When monoclinic Cu2InSe3 [Cc, #9] is calculated with r2SCAN+rVV10, the shear modulus G is 20 GPa and the Young's modulus is 54 GPa.